First-principles data

rearranged bare monoclinic ZrO<sub>2</sub>(001) after replacement of 0.9 O/nm² with 2 Br each (in-plane supercell area: 1.07 nm2) was studied in r2SCAN+rVV10, where its highest occupied level of the slab's upper half (relative to vacuum) equals -7.76 eV and its lowest unoccupied level of the slab's upper half (relative to vacuum) equals -3.82 eV.